Calculated properties

formula; symmetry; functional; result
Mn2GaN; C2/m; DFT (r2SCAN); "Mn-3d N(E_F) per eV per Mn atom 0.53; Ga-4s N(E_F) per eV per Ga atom 0.11; Ga-4p N(E_F) per eV per Ga atom 0.21; N-2p N(E_F) per eV per N atom 0.18"
ZrRhPd2; P4/mmm; DFT (r2SCAN); "Zr-4d N(E_F) per eV per Zr atom 0.35; Rh-4d N(E_F) per eV per Rh atom 1.09; Pd-4d N(E_F) per eV per Pd atom 0.51"
Mg2RuIr5B2; P4/mbm; DFT (r2SCAN); "Ru-4d N(E_F) per eV per Ru atom 0.69; Ir-5d N(E_F) per eV per Ir atom 0.28; B-2p N(E_F) per eV per B atom 0.13"
Ta2VB4; Immm; DFT (r2SCAN); "Ta-5d N(E_F) per eV per Ta atom 0.44; V-3d N(E_F) per eV per V atom 1.22; B-2p N(E_F) per eV per B atom 0.062"
TaPd5Al; P4/mmm; DFT (r2SCAN); "Ta-5d N(E_F) per eV per Ta atom 1.25; Pd-4d N(E_F) per eV per Pd atom 0.097; Al-3p N(E_F) per eV per Al atom 0.16"
ordered Nb3W0.5Mo0.5; Amm2; DFT (r2SCAN); "Nb-4d N(E_F) per eV per Nb atom 0.94; W-5d N(E_F) per eV per W atom 0.72; Mo-4d N(E_F) per eV per Mo atom 0.73"
Y2Zn3Sn3; Pmmm; DFT (r2SCAN); "Y-4d N(E_F) per eV per Y atom 0.56; Zn-3d N(E_F) per eV per Zn atom 0.007; Sn-5s N(E_F) per eV per Sn atom 0.067; Sn-5p N(E_F) per eV per Sn atom 0.29"
Sr4Pd2Bi5; P2/m; r2SCAN+rVV10; "Sr-4d N(E_F) per eV per Sr atom 0.25; Pd-4d N(E_F) per eV per Pd atom 0.19; Bi-6s N(E_F) per eV per Bi atom 0.025; Bi-6p N(E_F) per eV per Bi atom 0.45"
LaMgAgGa; F-43m; DFT (r2SCAN); "La-5d N(E_F) per eV per La atom 0.67; La-4f N(E_F) per eV per La atom 0.10; Ag-4d N(E_F) per eV per Ag atom 0.042; Ga-4s N(E_F) per eV per Ga atom 0.024; Ga-4p N(E_F) per eV per Ga atom 0.49"
CaMg6Zn2; P4/mmm; DFT (r2SCAN); "Ca-3d N(E_F) per eV per Ca atom 0.60; Zn-3d N(E_F) per eV per Zn atom 0.005"
Mg2Cu3Ge; R-3m; DFT (r2SCAN); "Cu-3d N(E_F) per eV per Cu atom 0.069; Ge-4s N(E_F) per eV per Ge atom 0.076; Ge-4p N(E_F) per eV per Ge atom 0.32"
CaAu4Ga2; I4/mmm; DFT (r2SCAN); "Ca-3d N(E_F) per eV per Ca atom 0.27; Au-5d N(E_F) per eV per Au atom 0.077; Ga-4s N(E_F) per eV per Ga atom 0.073; Ga-4p N(E_F) per eV per Ga atom 0.35"